r2SCAN predicts that Ti2O3F2 (Immm) has a theoretical energy band gap of 2.7 eV. r2SCAN predicts that ordered Ta1.5Nb0.5MoCN2 (Pm) has a B_0 of 315 GPa.